With r²SCAN+rVV10, we obtain for the reaction Sn-O + H2 → Sn-H + H-O of one molecule with one Sn-O bond in amorphous ZnSnO3 (at one 1.96 Å bond picked for a low transition state, with the attacked Sn bonded to 5 O, and the leaving O to 2 Zn and 1 Sn at angles of 104° and 124° to the bond) (remark: barely checked against measurements; a learned potential made the glass; probably about 0.2 eV too low, to judge by coupled cluster on molecules; the search is unsure in glasses with a metal; reducing the cations instead may be far more favourable; the attacked bond doesn't fully break; a higher saddle may lie on the way) an activation energy Ea from the lowest-energy pre-reaction state at the bond of 0.44 eV.

Calculations on solute Be atoms in NbN (#187) (chemical potentials bounded by the elemental phases or spontaneous vacancy formation, competing compounds not considered) with RPBE on r²SCAN geometries (remark: not checked against measurements) yield an equilibrium activation energy for diffusion by the interstitial mechanism, relative to its most stable site (Nb-rich limit) of 4.56 eV and an equilibrium activation energy for diffusion by the interstitial mechanism, relative to its most stable site (N-rich limit) of 5.44 eV.

Calculations on interstitial O near the interface of HfO2 on GaN(0001) (5.4 Å into the GaN from interface 2, the N face, (000-1), of GaN against HfO2, bonded to 4 Ga at charge +2, bonded to 2 Ga + 1 N at charge 0) with HSE06 (remark: one site in one model; a metastable level; includes a wider rearrangement of the stack; the defect moves or rebonds away from this site; this method missed its lab check) yield a defect level (+1/0) above EV of a-HfO₂ of 1.94 eV and an E_CBM(a-HfO₂) − ε(+1/0) of 3.62 eV.

Calculations on one impact of a neutral 50 eV Ar atom on bare Si(100)-p(2×2) surface with asymmetric dimers (incident at 55° from the normal, on a line that passes 1.52 Å from Si 0.7 Å below the top and 1.34 Å from Si 1.4 Å below the top, slab at 0 K) with r²SCAN molecular dynamics (remark: not checked against measurements; not converged with the k-mesh; one trajectory, not a mean) yield a number of lost slab bonds between the atoms that remain, after relaxing of 4 and a number of bonds formed in the slab between the remaining atoms after relaxation of 6.

Calculations on a Ga atom (bonded to 5 O at 1.83 to 2.18 Å) in amorphous gallium zinc oxide with an atomic Ga:Zn ratio of 5:1 (quenched, defect-free, sample ID 4) with r²SCAN with semicore states (remark: such values missed their lab check; a learned potential made the glass) yield a gallium-71 quadrupolar coupling C_Q of -11.8 MHz.

Calculations on gaseous Mo(CO)4(py)⁻ (doublet, anion of: tetracarbonyl(pyridine)molybdenum) with ωB97X-D3(BJ) yield a zero-point energy of 3.343 eV.

With r2SCAN, we obtain for an O atom (bonded to 3 Ga; 3.97 Å from the defect) at interstitial H (charge -1; as a hydroxyl; nearest metals Ga at 2.5 Å, Ga at 2.5 Å, Ga at 2.6 Å, Ga at 2.6 Å and Ga at 3.0 Å) in amorphous indium gallium oxide with an atomic In:Ga ratio of 1:5 (remark: such values missed their lab check; a learned potential made the glass; metals trap two of the electrons, and in HSE06 such forms are almost never as stable as charge +1) a ¹⁷O NMR quadrupolar coupling parameter C_Q of 6.70 MHz and a ηQ of 0.43.

With r²SCAN+rVV10, we obtain for a surface O atom (bonded to Si; accepting an H bond from F; 0.1 Å above the adsorbate-free surface's top heavy atom) beside reacted atomic F (turned into HF (with H from the slab, with no bond to the surface)) on α-cristobalite SiO2(101) with 4.9 single silanols per nm² (coverage 0.61 per nm²) (remark: other products may be lower) an internuclear distance of the oxygen-silicon bond of 1.67 Å and a r(H···A) as hydrogen-bond acceptor from F–H of 1.53 Å.

Calculations on the Ge_Zr–Si_Zr complex in monoclinic ZrO₂ (charge -1, spin 1/2, about C1 symmetry, nucleus: O with 3 Zr at 2.15 to 2.29 Å and 1 Ge at 2.36 Å, 2.36 Å from the atom with the most spin) with r²SCAN on HSE06 geometries (remark: this charge is never the stable one) yield a ¹⁷O NQCC of 1.05 MHz and a ∫(ρ↑ − ρ↓) dV over the atom's Voronoi cell of 0.099 electrons.

Calculations on the Kᵢ defect in wurtzite BeO (#186) with DD-RSH-CAM (remark: a lower state may be missing; the carriers may be the host's own; the guest may have taken a host atom's site; a further charge may be stable; this method missed its lab check) yield a lowest stable charge state of 0.00 e.

Calculations on the reaction Mg(C5H5)2(g) + H* → MgC5H5* + C5H6(g) (exchange with a surface group; the molecule's C atom bonds to the surface group's H atom, and the rest of the molecule stays on the surface) at a surface Ga atom on H-terminated GaN(0001) (H-covered to 0.75 monolayer, 1.05 nm² periodic surface cell) with RPBE//r²SCAN+rVV10 (remark: not checked against measurements; crowded by its periodic images; other bonds change too) yield an activation barrier, largest rise from a minimum to a saddle of 1.46 eV.

With DD-PBE0 on r²SCAN geometries, we obtain for an added germanium atom in sp²-hybridized amorphous BN (q = 0 e, averaged over the simulation cells) (remark: not checked against measurements; the glass is a bond-switching model; the guest binds to a flaw of the glass in some cells; a lower path may be missing; the glass settles at the lowest site, which raises the barrier; may be too low, as a lower state was found) a migration barrier over 10 Å from the lowest-energy site of 3.91 eV.